Relaxed structures from a DFT study of B on Ga's site at the perfect screw dislocation in GaAs (F-43m)

They can include metastable forms and reference structures, such as a clean host or a free molecule. Learned potentials proposed many of the starting structures, and made any amorphous part.

The defect in the dipole's cell (As288BGa287, charge +2), relaxed in r2SCAN:
576
Lattice="21.2493 -19.6576 2.0034 20.655 19.6576 -2.0062 0 0 16.0337" pbc="T T T"
Ga 30.109 10.225 -0.972
Ga 13.834 6.892 -0.674
As 13.838 9.349 -0.746
As 27.785 9.439 -0.741
As 25.458 6.2 -0.557
Ga 16.151 10.181 -0.598
Ga 23.118 10.265 -0.565
As 16.149 12.638 -0.565
Ga 25.432 13.553 -0.592
As 18.506 6.128 -0.502
Ga 20.812 6.972 -0.485
As 20.806 9.425 -0.529
As 23.113 12.719 -0.507
Ga 18.46 13.477 -0.476
Ga 18.534 3.676 -0.354
As 18.435 15.931 -0.329
Ga 20.738 16.784 -0.298
Ga 16.431 0.382 -0.036
Ga 23.274 0.447 -0.027
Ga 40.724 0.402 0.03
As 20.658 19.232 -0.03
Ga 5.791 0.477 0.114
As 25.704 -3.651 0.403
Ga 14.126 -2.957 0.388
As 5.69 2.918 0.388
Ga 35.998 3.613 0.417
Ga 28.025 -2.848 0.491
As 33.669 2.735 0.567
Ga 8.005 3.691 0.624
As 11.857 -3.888 0.697
As 8.009 6.159 0.739
As 30.394 -6.94 0.848
Ga 11.815 -6.302 0.773
Ga 31.294 6.929 0.899
As 10.332 9.402 0.986
As 31.291 9.386 0.978
As 9.463 -6.979 1.12
Ga 10.328 6.937 1.067
Ga 32.696 -6.126 1.192
As 28.971 6.147 1.236
Ga 12.658 10.184 1.206
As 32.661 -3.617 1.281
As 12.727 2.782 1.335
Ga 28.905 3.697 1.336
Ga 26.615 10.271 1.295
As 15.014 6.094 1.376
As 17.32 9.382 1.424
As 24.292 9.457 1.424
As 26.618 12.732 1.364
Ga 14.976 13.457 1.422
Ga 7.043 -2.772 1.528
Ga 15.027 3.635 1.525
As 21.982 6.161 1.529
Ga 17.326 6.926 1.477
Ga 24.287 7.007 1.458
Ga 19.631 10.221 1.475
As 19.622 12.675 1.523
Ga 21.933 13.516 1.521
As 4.742 -3.646 1.585
Ga 35.008 -2.913 1.579
As 26.604 2.947 1.586
As 10.716 -0.573 1.664
As 19.706 2.852 1.687
Ga 22 3.711 1.672
As 21.899 15.967 1.678
As 34.825 -0.469 1.92
Ga 12.949 0.367 1.924
As 17.51 -0.454 2.033
As 24.451 -0.383 2.031
Ga 2.284 0.435 2.004
Ga 19.8 0.406 1.983
Ga 37.184 0.376 2.013
Ga 26.711 0.545 1.98
As 6.961 -0.337 2.097
As 20.008 -16.806 2.291
Ga 22.315 -15.954 2.308
As 22.22 -3.68 2.305
Ga 17.573 -2.905 2.283
As 22.286 -13.5 2.446
As 19.931 -6.983 2.449
As 15.273 -3.757 2.409
Ga 24.526 -2.83 2.356
As 37.164 2.817 2.381
Ga 4.537 3.727 2.409
Ga 17.632 -12.741 2.489
Ga 24.598 -12.665 2.522
As 17.623 -10.285 2.543
Ga 19.939 -9.441 2.497
Ga 15.281 -6.211 2.542
Ga 22.243 -6.138 2.458
As 15.309 -13.587 2.582
As 24.593 -10.204 2.554
As 26.904 -6.905 2.617
As 29.224 -3.621 2.639
Ga 10.614 -2.919 2.615
Ga 26.904 -9.367 2.689
As 9.177 3.009 2.726
Ga 32.463 3.529 2.734
Ga 12.966 -9.489 2.756
As 12.97 -7.04 2.774
Ga 29.229 -6.112 2.802
As 32.444 6.016 2.824
Ga 30.113 10.235 3.033
Ga 9.079 0.604 3.071
As 11.521 6.108 3.139
As 33.91 -7.013 3.185
Ga 8.29 -6.106 3.187
Ga 11.524 3.639 3.234
Ga 31.487 -2.868 3.341
As 30.12 2.634 3.259
Ga 13.836 6.921 3.335
Ga 27.784 6.978 3.265
As 13.827 9.387 3.26
As 27.79 9.436 3.262
As 8.317 -3.637 3.362
Ga 16.147 10.194 3.408
Ga 23.114 10.257 3.443
As 16.14 12.652 3.439
Ga 25.427 13.543 3.407
As 18.498 6.116 3.506
As 25.459 6.197 3.457
Ga 20.805 6.963 3.524
As 20.802 9.416 3.478
As 23.11 12.71 3.498
Ga 18.453 13.486 3.532
As 36.21 -3.744 3.556
Ga 3.547 -2.838 3.647
As 16.216 2.811 3.589
Ga 25.448 3.756 3.602
Ga 38.518 -2.903 3.689
As 23.166 2.889 3.698
Ga 18.522 3.661 3.654
As 18.424 15.941 3.678
Ga 20.728 16.791 3.713
As 38.44 -0.452 3.942
B 29.873 0.698 3.867
As 3.389 -0.399 3.99
As 20.975 -0.425 4.005
As 28.072 -0.227 3.993
Ga 16.268 0.372 3.975
Ga 23.25 0.443 3.976
Ga 40.741 0.404 3.997
As 20.636 19.24 3.986
As 13.942 -0.486 4.074
Ga 5.657 0.435 4.076
Ga 33.806 0.427 4.068
As 23.483 -16.774 4.288
Ga 18.83 -15.996 4.324
As 18.74 -3.731 4.3
Ga 21.039 -2.875 4.274
Ga 18.76 -6.187 4.445
As 25.732 -3.6 4.424
Ga 14.08 -2.93 4.393
As 31.494 -0.448 4.419
As 5.712 2.903 4.397
As 18.803 -13.54 4.472
As 25.763 -13.476 4.532
Ga 21.12 -12.694 4.458
As 21.112 -10.235 4.502
Ga 23.428 -9.392 4.541
As 16.45 -7.035 4.53
As 23.426 -6.926 4.487
Ga 28.054 -2.758 4.547
Ga 36.004 3.649 4.45
Ga 14.127 -12.806 4.636
Ga 16.449 -9.493 4.563
Ga 25.744 -6.082 4.582
Ga 28.076 -12.659 4.705
As 14.132 -10.346 4.707
As 28.076 -10.203 4.713
As 11.747 -3.67 4.681
As 33.689 2.818 4.664
Ga 7.999 3.829 4.684
Ga 11.761 -6.155 4.772
As 7.988 6.252 4.762
Ga 30.401 -9.428 4.941
As 30.406 -6.965 4.859
Ga 31.287 6.912 4.89
As 10.336 9.414 4.997
As 31.287 9.375 4.974
As 9.453 -6.96 5.133
Ga 10.333 6.952 5.073
Ga 32.748 -6.26 5.172
As 32.785 -3.821 5.243
As 28.976 6.098 5.209
Ga 12.658 10.195 5.239
Ga 26.605 10.274 5.289
As 12.72 2.732 5.372
Ga 28.934 3.63 5.372
As 15.008 6.077 5.378
As 17.317 9.38 5.426
As 24.287 9.453 5.431
As 26.603 12.727 5.37
Ga 14.978 13.452 5.441
Ga 7.062 -2.816 5.501
Ga 15.024 3.61 5.539
As 21.978 6.16 5.537
Ga 17.32 6.92 5.484
Ga 24.283 7.002 5.468
Ga 19.63 10.221 5.481
As 19.625 12.677 5.526
Ga 21.938 13.521 5.525
As 4.748 -3.662 5.584
Ga 35.073 -2.939 5.576
As 26.616 2.915 5.608
Ga 9.043 0.55 5.677
As 19.703 2.851 5.693
Ga 21.996 3.709 5.681
As 21.909 15.976 5.678
As 35.09 -0.491 5.905
As 17.507 -0.461 5.978
As 6.834 -0.395 6.027
As 24.422 -0.395 6.006
Ga 2.279 0.437 6.046
Ga 19.788 0.403 5.955
Ga 37.353 0.383 6
Ga 26.693 0.495 5.973
Ga 12.854 0.326 6.137
As 20.006 -16.808 6.291
Ga 22.313 -15.961 6.309
As 22.207 -3.686 6.316
Ga 17.562 -2.91 6.276
As 15.264 -3.766 6.387
Ga 24.506 -2.838 6.367
As 37.197 2.815 6.383
Ga 4.534 3.725 6.39
As 22.288 -13.506 6.451
Ga 17.636 -12.728 6.499
Ga 24.599 -12.667 6.53
Ga 19.939 -9.438 6.506
As 19.928 -6.982 6.461
Ga 15.277 -6.22 6.534
Ga 22.239 -6.142 6.467
As 15.318 -13.561 6.609
As 17.624 -10.276 6.556
As 24.589 -10.211 6.561
As 26.898 -6.932 6.623
As 29.233 -3.668 6.639
Ga 12.959 -9.496 6.726
Ga 26.906 -9.395 6.69
As 12.96 -7.04 6.717
As 9.171 2.865 6.658
Ga 29.217 -6.138 6.799
Ga 10.612 -3.02 6.827
Ga 32.427 3.667 6.796
As 32.462 6.119 6.85
As 31.629 -0.598 6.99
Ga 30.108 10.223 7.033
As 10.7 -0.595 7.087
As 11.506 6.101 7.142
As 33.904 -7 7.241
Ga 8.269 -6.115 7.204
Ga 31.567 -3.03 7.171
Ga 11.48 3.636 7.209
Ga 27.774 6.987 7.236
As 27.782 9.438 7.244
Ga 13.834 6.894 7.338
As 13.836 9.352 7.261
As 8.274 -3.658 7.401
As 30.124 2.868 7.354
Ga 16.15 10.182 7.417
Ga 23.117 10.267 7.449
As 16.148 12.639 7.448
Ga 25.43 13.555 7.417
As 18.504 6.128 7.514
As 25.461 6.181 7.455
Ga 20.811 6.971 7.532
As 20.804 9.425 7.487
As 23.111 12.721 7.508
Ga 18.459 13.478 7.54
As 36.214 -3.751 7.587
Ga 3.561 -2.828 7.647
As 16.238 2.818 7.605
Ga 25.458 3.736 7.634
Ga 38.517 -2.905 7.71
As 23.165 2.888 7.704
Ga 18.532 3.675 7.662
As 18.436 15.932 7.685
Ga 20.739 16.785 7.718
Ga 33.813 0.352 7.859
As 38.445 -0.457 7.993
As 3.485 -0.385 8.002
As 20.937 -0.42 8.005
As 27.778 -0.394 8.019
Ga 16.432 0.381 7.976
Ga 23.226 0.443 7.97
Ga 40.733 0.404 8.029
As 20.656 19.233 7.979
As 14.192 -0.507 8.061
Ga 5.79 0.478 8.13
As 23.476 -16.77 8.298
Ga 18.845 -15.987 8.333
As 18.724 -3.72 8.306
Ga 21.023 -2.869 8.28
As 25.693 -3.665 8.426
Ga 14.125 -2.958 8.402
Ga 29.978 0.567 8.361
As 5.689 2.918 8.404
Ga 35.993 3.622 8.44
As 18.81 -13.537 8.477
As 25.764 -13.476 8.543
Ga 21.122 -12.698 8.464
As 21.108 -10.244 8.508
As 16.442 -7.014 8.54
As 23.408 -6.952 8.494
Ga 18.754 -6.176 8.453
Ga 27.999 -2.822 8.523
Ga 16.451 -9.469 8.574
Ga 23.42 -9.408 8.551
Ga 25.72 -6.121 8.587
As 33.679 2.748 8.615
Ga 8.004 3.689 8.641
Ga 14.138 -12.739 8.652
Ga 28.072 -12.639 8.748
As 14.127 -10.281 8.718
As 28.075 -10.187 8.739
As 11.857 -3.888 8.71
Ga 11.814 -6.304 8.786
As 8.008 6.157 8.755
As 30.404 -6.954 8.868
Ga 31.287 6.974 8.916
Ga 30.407 -9.423 8.955
As 10.333 9.395 9.005
As 31.295 9.423 8.994
As 9.462 -6.98 9.129
Ga 10.327 6.932 9.085
Ga 32.715 -6.165 9.206
As 28.943 6.263 9.231
Ga 12.663 10.167 9.225
As 32.717 -3.679 9.293
Ga 28.942 3.848 9.315
Ga 26.614 10.277 9.292
As 12.727 2.783 9.352
As 15.012 6.097 9.391
As 17.318 9.384 9.441
As 24.293 9.458 9.434
As 26.619 12.736 9.37
Ga 14.979 13.446 9.441
Ga 7.042 -2.772 9.544
Ga 15.027 3.637 9.541
As 21.984 6.16 9.543
Ga 17.325 6.927 9.494
Ga 24.291 7.006 9.468
Ga 19.631 10.222 9.492
As 19.62 12.676 9.541
Ga 21.931 13.517 9.538
As 4.74 -3.644 9.599
Ga 35.047 -2.928 9.589
As 26.661 2.914 9.612
As 10.718 -0.572 9.68
As 19.704 2.853 9.704
Ga 21.999 3.708 9.69
As 21.895 15.968 9.696
As 34.925 -0.48 9.892
Ga 12.952 0.367 9.941
As 17.508 -0.451 10.049
As 24.343 -0.397 10.026
Ga 2.283 0.434 10.02
Ga 19.796 0.408 9.999
Ga 37.248 0.382 10.005
Ga 26.6 0.453 9.961
As 6.958 -0.337 10.114
As 20.013 -16.806 10.303
Ga 22.318 -15.954 10.323
As 22.194 -3.693 10.317
Ga 17.573 -2.902 10.3
As 15.273 -3.75 10.425
Ga 24.489 -2.84 10.36
As 37.185 2.82 10.388
Ga 4.537 3.725 10.426
As 22.286 -13.501 10.461
Ga 17.635 -12.738 10.505
Ga 24.598 -12.667 10.538
Ga 19.937 -9.444 10.511
As 19.922 -6.988 10.464
Ga 22.23 -6.148 10.472
As 15.317 -13.577 10.602
As 17.623 -10.282 10.559
As 24.592 -10.208 10.57
As 26.907 -6.913 10.633
Ga 15.284 -6.203 10.557
As 29.262 -3.634 10.642
Ga 10.616 -2.918 10.63
Ga 26.904 -9.372 10.704
As 9.176 3.008 10.743
Ga 32.484 3.665 10.739
Ga 12.972 -9.47 10.773
As 12.973 -7.024 10.789
Ga 29.233 -6.111 10.811
As 32.485 6.12 10.84
Ga 30.027 0.627 10.93
Ga 30.115 10.259 11.05
Ga 9.078 0.602 11.087
As 33.918 -7.037 11.209
Ga 8.292 -6.104 11.198
As 11.52 6.107 11.158
Ga 31.573 -2.951 11.339
As 30.137 3.03 11.262
Ga 11.523 3.638 11.252
Ga 27.762 7.048 11.27
As 13.826 9.383 11.285
As 27.781 9.488 11.277
As 8.318 -3.635 11.376
Ga 13.836 6.919 11.355
Ga 16.146 10.193 11.428
Ga 25.431 13.536 11.424
As 18.5 6.117 11.523
As 25.461 6.202 11.466
Ga 20.809 6.963 11.539
As 20.805 9.417 11.494
Ga 23.118 10.257 11.457
As 16.138 12.651 11.463
As 23.112 12.71 11.514
As 36.222 -3.754 11.578
As 16.216 2.814 11.607
Ga 25.466 3.753 11.581
Ga 18.451 13.486 11.553
Ga 38.526 -2.905 11.709
Ga 3.545 -2.84 11.666
As 23.176 2.896 11.713
Ga 18.523 3.662 11.672
As 18.42 15.942 11.704
Ga 20.725 16.791 11.735
As 27.93 -0.325 11.94
As 38.458 -0.453 11.959
As 3.384 -0.401 12.009
As 20.962 -0.421 12.032
Ga 16.275 0.375 11.996
Ga 33.962 0.382 12.027
Ga 40.755 0.404 12.017
Ga 23.229 0.451 11.999
As 20.63 19.239 12.015
As 13.947 -0.481 12.094
Ga 5.653 0.433 12.094
As 31.736 -0.585 12.205
As 23.483 -16.775 12.304
Ga 18.843 -15.992 12.338
As 18.741 -3.724 12.319
Ga 21.037 -2.871 12.293
As 25.691 -3.643 12.42
Ga 14.085 -2.925 12.412
As 5.71 2.902 12.415
As 18.808 -13.538 12.487
As 25.761 -13.478 12.549
Ga 21.121 -12.696 12.475
As 21.107 -10.24 12.518
As 16.457 -7.018 12.547
As 23.41 -6.943 12.5
Ga 18.765 -6.178 12.463
Ga 27.985 -2.771 12.475
Ga 36.02 3.649 12.454
Ga 16.465 -9.47 12.58
Ga 23.421 -9.403 12.557
Ga 25.723 -6.107 12.59
As 33.714 2.792 12.612
Ga 14.158 -12.75 12.65
Ga 28.074 -12.663 12.722
As 14.152 -10.303 12.725
As 28.073 -10.208 12.73
As 11.75 -3.661 12.698
Ga 7.998 3.827 12.702
Ga 11.765 -6.143 12.789
As 7.986 6.251 12.78
As 30.406 -6.975 12.874
Ga 31.296 6.962 12.904
Ga 30.397 -9.434 12.957
As 10.334 9.414 13.016
As 31.295 9.414 12.995
Ga 10.331 6.952 13.092
As 9.455 -6.941 13.151
Ga 32.758 -6.312 13.207
As 28.956 6.233 13.232
As 32.802 -3.893 13.275
Ga 28.913 3.805 13.286
Ga 12.658 10.187 13.271
Ga 26.607 10.277 13.325
As 12.72 2.733 13.39
As 15.008 6.077 13.398
As 17.319 9.379 13.445
As 24.289 9.457 13.449
As 26.605 12.729 13.397
Ga 7.064 -2.817 13.518
Ga 17.322 6.92 13.502
Ga 24.287 7.008 13.476
Ga 19.633 10.22 13.498
As 19.627 12.676 13.544
Ga 14.973 13.449 13.467
Ga 21.94 13.519 13.543
As 4.75 -3.667 13.6
Ga 35.073 -2.966 13.597
As 26.637 2.947 13.602
Ga 15.025 3.611 13.558
As 21.982 6.162 13.555
Ga 9.042 0.549 13.694
As 19.706 2.853 13.711
Ga 22 3.711 13.691
As 21.911 15.974 13.696
As 35.148 -0.51 13.93
Ga 26.702 0.508 13.884
As 17.515 -0.456 14.004
As 6.833 -0.397 14.044
As 24.432 -0.383 14.025
Ga 19.798 0.407 13.989
Ga 37.395 0.38 14.032
Ga 2.276 0.434 14.069
Ga 12.855 0.327 14.156
As 20.012 -16.808 14.308
Ga 22.316 -15.961 14.327
As 22.213 -3.68 14.333
Ga 17.569 -2.904 14.298
As 15.27 -3.757 14.407
Ga 24.515 -2.831 14.371
As 37.204 2.813 14.394
Ga 4.533 3.725 14.409
As 22.288 -13.506 14.469
Ga 17.645 -12.725 14.516
Ga 24.6 -12.668 14.548
Ga 19.944 -9.434 14.524
As 19.932 -6.978 14.478
Ga 22.242 -6.138 14.483
As 15.329 -13.558 14.618
As 17.63 -10.271 14.572
As 24.587 -10.212 14.577
As 26.893 -6.936 14.632
Ga 15.285 -6.21 14.554
As 29.205 -3.669 14.606
Ga 12.97 -9.472 14.744
Ga 26.904 -9.397 14.706
As 12.966 -7.022 14.737
As 31.709 -0.625 14.729
As 9.171 2.864 14.675
Ga 32.518 3.667 14.719
Ga 29.21 -6.134 14.805
Ga 10.614 -3.019 14.846
As 32.471 6.118 14.845
Ga 31.53 -3.048 15.145
As 10.7 -0.594 15.105
Ga 8.271 -6.112 15.227
Ga 11.478 3.637 15.226
As 11.506 6.101 15.159
As 33.903 -7.012 15.284
As 30.134 3.021 15.261
Ga 27.78 6.987 15.295
As 8.275 -3.656 15.421
Ga 29.807 0.667 15.368
As 36.2 -3.752 15.623
As 16.239 2.817 15.623
Ga 25.447 3.76 15.592
Ga 38.506 -2.905 15.737
Ga 3.563 -2.832 15.666
As 23.168 2.891 15.72
Ga 33.831 0.355 15.846
As 38.433 -0.459 16.046
As 3.486 -0.388 16.021
As 20.972 -0.413 16.038
As 27.797 -0.395 16.04
As 14.191 -0.507 16.08
As 23.475 -16.771 16.318
Ga 18.851 -15.985 16.35
As 18.736 -3.715 16.327
Ga 21.038 -2.863 16.302
As 18.813 -13.535 16.496
Ga 21.125 -12.695 16.482
As 21.111 -10.239 16.527
As 23.414 -6.944 16.511
Ga 18.76 -6.171 16.472
As 25.765 -13.475 16.561
Ga 16.456 -9.466 16.59
Ga 23.424 -9.402 16.567
As 16.448 -7.011 16.558
Ga 25.727 -6.114 16.597
Ga 14.148 -12.736 16.658
As 14.132 -10.279 16.733
Ga 28.072 -12.637 16.766
As 28.074 -10.183 16.756
Ga 30.404 -9.414 16.972
